Computed values

Task: estimate the r²SCAN result for CaMgNbO₄F (space group C2/c, #15).
Answer: cell volume per atom 13.3 Å³/atom

Task: estimate the r²SCAN result for Sc3Zn4Ge4 (space group C2/m).
Answer: plasma energy ħω_p 3.30 eV, Fermi velocity vF (rms) 4.94 ×10⁵ m/s, electrical resistivity times electron MFP 23.2 ×10⁻¹⁶ Ω m², lowest plasma frequency ωp 2.79 eV, maximum Drude plasma frequency 3.93 eV and resistivity × MFP along the best axis 16.7 ×10⁻¹⁶ Ω m²